First-principles data

Mg$_{2}$La$_{2}$BiSbO [Cmcm, orthorhombic]; DFT (LDA) (remark: doubtful: it includes the strain energy of another functional's geometry); excess enthalpy over a mechanical mixture of I4/mmm Mg$_{2}$La$_{2}$Sb$_{2}$O and I4/mmm Mg$_{2}$La$_{2}$Bi$_{2}$O 2.209 meV atom⁻¹